Compound, Symmetry, Functional, Shear modulus [GPa], Young's modulus [GPa]
Sr2NbMoO6, P21/c, DFT-r2SCAN, 83, 215